Calculated properties

gaseous MoCl5(OMe) by PBE0-D3(BJ) → permanent electric dipole moment 3.79 D, HOMO energy level -8.68 eV, calculated E_LUMO − E_HOMO 3.28 eV, ZPVE 128.8 kJ/mol, S°(298 K) 462 J/(mol K), harmonic vibrational frequency of the most intense IR band 384 1/cm
tetragonal tungsten silicide (I4/mmm), randomly located nitrogen interstitial defects (N_i), 3.2 defects per 100 lattice sites by DFT (PBEsol) → shortest N–N distance 2.61 angstrom, shortest N–W distance 1.99 angstrom, shortest N–Si distance 1.75 angstrom, shortest W–W distance 2.89 angstrom, shortest W–Si distance 2.42 angstrom, shortest Si–Si distance 2.46 angstrom
m-HfO2(001), clean surface, etch step *Hf + *OH + HF(g) → *Hf-F + H2O(g) (HF turning OH into H2O; once the site has reacted with 1 HF), cell area 1.06 nm² by r2SCAN+rVV10 (remark: not checked against measurements; a better way to the gas may need less; a lower path may exist; the surface is metastable, as it has a lower form) → max_(i<j) (Ej − Ei) along the reaction path, including desorption 1.94 eV
amorphous-phase Ga2O3, O atom (bonded to 4 Ga at 1.84 to 2.15 Å), quenched, defect-free, sample ID 1 by r2SCAN with semicore states (remark: such values missed their lab check; a learned potential made the glass; the sign means little, as η is near 1) → ¹⁷O C_Q 2.66 MHz